DFT results

1. Si(111), with one H on each top Si atom, then modified (added H: 1.7 per nm²), recoil ejection of SiH from the surface, entire SiH fragment knocked perpendicularly away from the surface, initially held by 3 Si–Si bonds with its Si atom 1.50 Å lower than the highest atom, lateral cell area 1.15 nm², 0 K: r²SCAN molecular dynamics (remark: not checked against measurements) estimated outward kinetic energy of the ejected SiH after a recoil of 9.896 eV 0.29 eV, estimated outward kinetic energy of the ejected SiH after a recoil of 10.44 eV 0.73 eV